Simulation summary

With HSE, we obtain for GaAl3N4 (P63mc) an atomic volume of 10.6 A^3/atom.
With GGA-PBEsol, we obtain for hexagonal YNi$_4$B (P6/mmm, #191) an incompressibility of 179 GPa.